First-principles data

G0W0@ωB97X-D3(BJ)//ωB97X-D3(BJ) gives gaseous Hguan (name: N,N'-diisopropyl-N'',N''-dimethylguanidine) (remark: not checked against measurements) an EB of occupied level 21 (numbered from the HOMO, degenerate levels grouped) of 21.7 eV, an EB of occupied level 22 (numbered from the HOMO, degenerate levels grouped) of 22.1 eV, an EB of occupied level 23 (numbered from the HOMO, degenerate levels grouped) of 22.7 eV, an EB of occupied level 24 (numbered from the HOMO, degenerate levels grouped) of 24.0 eV, an EB of occupied level 25 (numbered from the HOMO, degenerate levels grouped) of 24.7 eV and an EB of occupied level 26 (numbered from the HOMO, degenerate levels grouped) of 27.0 eV.